## Sc4C3 (I-43d, #220), substitutional Ag on the Sc site (Ag_Sc), 1 in 16
optB86b-vdW results
calculated widest gap in the density of states around EF: 0.410 eV
calculated occupied-unoccupied gap: 0.000 eV

## ordered Mg0.5Cd0.5Te (Pmm2, #25), substitutional Bi on the Te site (Bi_Te) (site 6 of 6), 16.7% Bi
PBE0 results
remark: doubtful
calculated widest gap in the density of states around EF: 0.283 eV
total magnetization of the cell: 0.333 Bohr magnetons
largest atomic spin magnetic moment: 0.169 Bohr magnetons

## Mg4IrRhGe2 (P-6m2, #187), substitutional Si on the Ge site (Si_Ge) (next to 3 Ir), 1 in 8
HSE03 results
remark: doubtful
density of states within about 0.4 eV of the Fermi energy: 0.217 states/eV per atom

## CrAsSe (P2_13, #198)
PBEsol results
magnetic moment: 1.00 μB/atom